With r2SCAN, we obtain for Ir2ZnAl in Fm-3m, no. 225 an elastic stiffness C11 of 388 GPa, an elastic stiffness C12 of 173 GPa and an elastic stiffness C44 of 137 GPa. With r2SCAN, we obtain for HfZrSi2O8 in I-4m2 an elastic stiffness C11 of 432 GPa, an elastic stiffness C12 of 67.5 GPa, an elastic stiffness C13 of 155 GPa, an elastic stiffness C33 of 490 GPa, an elastic stiffness C44 of 113 GPa and an elastic stiffness C66 of 51.3 GPa. Calculations on LiTlCl4 in C2/m, no. 12 with r2SCAN+rVV10 yield an elastic stiffness C46 of -2.7 GPa. Calculations on CrPSeS3 in C2/m, no. 12 with r2SCAN+rVV10 yield an elastic stiffness C11 of 113 GPa, an elastic stiffness C12 of 34.3 GPa, an elastic stiffness C13 of 10.8 GPa, an elastic stiffness C22 of 75.9 GPa, an elastic stiffness C23 of 12.9 GPa and an elastic stiffness C33 of 28.2 GPa. Calculations on C14H6CuN7 in C222_1, no. 20 with r2SCAN+rVV10 (remark: elastically unstable) yield an elastic stiffness C44 of 1.3 GPa, an elastic stiffness C55 of 12.1 GPa and an elastic stiffness C66 of -0.6 GPa. Calculations on Ca2Ir2GaGe3 in Cm with r2SCAN yield an elastic stiffness C44 of 75.1 GPa, an elastic stiffness C55 of 43.8 GPa, an elastic stiffness C66 of 31.9 GPa, an elastic stiffness C15 of -0.2 GPa, an elastic stiffness C25 of 1.5 GPa and an elastic stiffness C35 of 0.6 GPa. Calculations on Fe(NH3)2PO4 in P21/c with r2SCAN+U yield an elastic stiffness C44 of 37.2 GPa, an elastic stiffness C55 of 22.4 GPa, an elastic stiffness C66 of 20.9 GPa, an elastic stiffness C15 of 3.8 GPa, an elastic stiffness C25 of 1.4 GPa and an elastic stiffness C35 of -2.7 GPa. Calculations on BiFeO3 in Pm with r2SCAN+U (remark: elastically unstable) yield an elastic stiffness C46 of 19.9 GPa. Calculations on MgCuAl4 in Cmcm, no. 63 with r2SCAN yield an elastic stiffness C11 of 144 GPa, an elastic stiffness C12 of 36.3 GPa, an elastic stiffness C13 of 60.2 GPa, an elastic stiffness C22 of 182 GPa, an elastic stiffness C23 of 65.4 GPa and an elastic stiffness C33 of 119 GPa. With r2SCAN, we obtain for FeCo6Pt in C2/m, no. 12 an elastic stiffness C46 of 0.5 GPa. With r2SCAN, we obtain for SrPdGa2Ge in Cmcm, no. 63 an elastic stiffness C44 of 36.7 GPa, an elastic stiffness C55 of 55.4 GPa and an elastic stiffness C66 of 40.8 GPa. Calculations on SrBiO3 in C2/c with r2SCAN yield an elastic stiffness C11 of 181 GPa, an elastic stiffness C12 of 78.5 GPa, an elastic stiffness C13 of 99.3 GPa, an elastic stiffness C22 of 175 GPa, an elastic stiffness C23 of 80.3 GPa and an elastic stiffness C33 of 185 GPa. Calculations on La3Si4 in Immm, no. 71 with r2SCAN yield an elastic stiffness C44 of 46.5 GPa, an elastic stiffness C55 of 40.1 GPa and an elastic stiffness C66 of 74.6 GPa. With r2SCAN, we obtain for Sc3Mg2Ru in Cmmm, no. 65 an elastic stiffness C44 of 60.2 GPa, an elastic stiffness C55 of 55.5 GPa and an elastic stiffness C66 of 40.5 GPa. With r2SCAN, we obtain for GdOsB2 in Pnma, no. 62 an elastic stiffness C44 of 161 GPa, an elastic stiffness C55 of 137 GPa and an elastic stiffness C66 of 111 GPa. Calculations on ScTe in P4/nmm, no. 129 with r2SCAN+rVV10 yield an elastic stiffness C11 of 118 GPa, an elastic stiffness C12 of 48.4 GPa, an elastic stiffness C13 of 42.9 GPa, an elastic stiffness C33 of 62.7 GPa, an elastic stiffness C44 of 30.4 GPa and an elastic stiffness C66 of 76.3 GPa.